First-principles data

Compound & Space group & Functional & Average Bader volume of Nb [Å3] & Average Bader volume of Co [Å3] & Average Bader volume of Zn [Å3] \\
\hline
Nb$_{2}$Co$_{3}$Zn & #194 & r²SCAN & 15.1 & 12.8 & 12.8 \\